With r2SCAN+rVV10, we obtain for the band of the umbrella of CH3 bonded to N (one mode per cell) at the reacting site after the step NMe2* → NMe* + CH3* (earlier: NMe2 is adsorbed alone) on pristine Mo(110) (A_cell = 1.1 nm²) (remark: such values missed their lab check in r2SCAN+rVV10; the product may have lower forms) a harmonic frequency of 1415 cm^-1.
Calculations on an O atom (bonded to 2 Ga and 1 Zn; 3.17 Å from the defect) at an O vacancy (charge +2; the missing O was bonded to 3 Ga; nearest metals Ga at 2.0 Å, Ga at 2.5 Å, Ga at 3.1 Å, Ga at 3.5 Å and Ga at 3.5 Å) in amorphous Ga-Zn oxide (Ga:Zn = 2:1) with DFT-r2SCAN (remark: not checked against measurements; a learned potential made the glass; without the cell's charged background, about 0.2 eV higher per unit of positive charge; with the core hole its sign may differ) yield a ΔE_B(O 1s, initial state) with respect to the pristine-film O average of 0.20 eV and an O 1s binding energy shift without final-state effects, relative to the same atom in the absence of the defect of -0.07 eV.
Calculations on V_O in monoclinic ZrO₂ (3-fold O site, uncharged, 1×10²⁰ /cm³ defects, axes ordered by length, a shortest, b intermediate, c longest) with PBEsol (partly with r2SCAN force constants) + T-matrix and Boltzmann transport (remark: the same calculation in r2SCAN missed its lab check; the change in the bonds probably reaches beyond the atoms calculated; the host's anharmonic force constants fit less well than usual; a lower structure may have been missed; this charge state may not be the stable one) yield a κ_L along a at 300 K of 9.48 W m-1 K-1, a κ_L along b at 300 K of 10.9 W m-1 K-1 and a lattice contribution to the thermal conductivity normal to both the a and b axes at 300 K of 8.41 W m-1 K-1.
With DFT-HSE06, we obtain for the carbon-gallium pair (C(O)–Ga(Hf)) in HfZrO₄ (space group No. 7) (polar orthorhombic phase, Hf and Zr in alternate (001) planes, charge 0, spin 1/2, on the O site with 2 Hf and 1 Zr at a mean 2.11 Å, about C1 symmetry, nucleus: Zr with 7 O at 2.03 to 2.83 Å and 1 C at 2.31 Å, 2.31 Å from the atom with the most spin) (remark: this charge is never the stable one; the isotropic part lacks core polarization) an axial hyperfine parameter b of ⁹¹Zr (defined by A∥ = a + 2b) of -0.60 MHz.